Calculated properties

non-crystalline InGaZnO4, O atom (bonded to 1 Ga and 3 Zn; 2.99 Å from the defect) at interstitial H (charge +1; as a hydroxyl; nearest metals Zn at 2.3 Å, Zn at 2.3 Å, Zn at 2.6 Å, Zn at 2.6 Å and In at 2.8 Å) | LAK on r2SCAN geometries (remark: such values missed their lab check; a learned potential made the glass) | quadrupole coupling C_Q of ¹⁷O 1.67 MHz